DFT results

Compound  Space group  Method  Result
monoclinic CoMgCuF6  C2/c, No. 15  r2SCAN+U  effective density of states in the valence band at 300 K 5.9e+20 cm⁻³; energy separation to the next valence band of the same spin 0.00 eV; depth of the opposite-spin valence-band top below the VBM 0.27 eV
orthorhombic PbB5O7F3  Cmc2_1, No. 36  r²SCAN  electron density-of-states effective mass 9.7 m_e; effective density of states in the conduction band at 300 K 7.6e+20 cm⁻³; gap to the next-higher conduction band 0.00 eV; effective hole mass 2.4 m_e; valence band DOS mass 3.6 m_e; effective density of states in the valence band at 300 K 1.7e+20 cm⁻³
hcp Tm  P63/mmc  r²SCAN  n(Tm 5d) per atom summed over filled states 2.0; mean energy of the filled thulium 5d states measured from the Fermi level -1.11 eV
hexagonal Mn3SrGe2  P6_3/mmc, No. 194  r²SCAN  L* 70; CIE a* -5; CIE 1976 b* coordinate 4; CIELAB chroma C* 7
monoclinic HgPbCs2O4  C2, No. 5  r²SCAN  calculated minimum vertical gap between the valence and conduction bands 1.85 eV; calculated band gap in the presence of spin-orbit coupling 1.68 eV
orthorhombic Sn5La  Immm, No. 71  r²SCAN  electronic density of states at the Fermi level N(E_F) 0.49 per eV per atom
orthorhombic ordered Rb0.5Li0.5GdS2  Cmcm, No. 63  HSE06  calculated minimum vertical gap between the valence and conduction bands 2.87 eV
Nb2Zn3Al3  Pmmm  r²SCAN  bulk modulus K 136 GPa